DFT results

WPt3 in P63/mmc / MACE-MPA-0 (machine-learned potential) / cell volume per atom: 15.4 Å^3/atom
Pt6SiGe3 in C2/m / LDA / cell volume per atom: 15.5 Å^3/atom
CuAu-ordered AlGaN2 in P-4m2 / PBEsol / VRH shear modulus G: 112.1 GPa / isotropic Young's modulus in the Voigt–Reuss–Hill (VRH) scheme: 282.3 GPa / highest zone-center phonon frequency of the computed cell: 700.6 cm^-1 / ΔE_mix vs. F-43m GaN and F-43m AlN: 1.487 meV per atom / Voigt-Reuss-Hill Poisson ratio ν_VRH: 0.259 / longitudinal wave velocity of the polycrystalline aggregate: 8.526 km s⁻¹
tetragonal PbZrHf in P4/nmm / r2SCAN+SOC / average DOS within approximately ±0.2 eV of the Fermi level: 0.685 states/eV per atom